First-principles data

TASK on r2SCAN+rVV10 geometries run on 2H-MoTe2 (P63/mmc) with Sb on 1% of the Te sites (2.6×10²⁰ cm⁻³), bulk layered crystal, periodic array of neutral dopants, at the undoped r2SCAN+rVV10 lattice, no spin-orbit coupling (remark: not checked against measurements) finished: Ec(K) − E_CBM in the undoped host = 0.026 eV, Δ energy of the K conduction valley above the CBM, doped vs. undoped = 0.000 eV, K valley depth below the valence band maximum (undoped host) = 0.038 eV, change on doping in the depth of the valence valley at K below the valence band edge = 0.001 eV